- NaCaMnO4 in Cmcm: r²SCAN+U ρ 3.18 g cm⁻³, formation energy with respect to competing phases 36 meV atom⁻¹